Calculated properties

| compound | space group | case | functional | result |
|---|---|---|---|---|
| Ti<sub>8</sub>N<sub>4</sub>O | P-4m2 | v<sub>N</sub> (q = 0) (site 1 of 3), simulation box of 26 atoms | PBEsol | density of electronic states g(E) within roughly 0.4 eV on either side of the Fermi level 0.634 states/eV per atom |
| ZrMn<sub>2</sub>B<sub>2</sub> | I4/mmm | B<sub>i</sub> (q = 0), simulation box of 25 atoms | HSE06 | density of electronic states g(E) within roughly 0.4 eV on either side of the Fermi level 0.347 states/eV per atom; spin polarisation in the vicinity of the Fermi level -12.87 %; M<sub>tot</sub> per cell 24.52 μB; largest local magnetic moment (spin contribution) 2.973 μB |
| Hf3Si2 | P4/mbm | - | vdW-DF-cx | density of electronic states g(E) within roughly 0.4 eV on either side of the Fermi level 0.677 states/eV per atom |
| alpha-tin | Fd-3m | Na<sub>Sn</sub>, substitution level 1/32 | r²SCAN | density of electronic states g(E) within roughly 0.4 eV on either side of the Fermi level 0.221 states/eV per atom |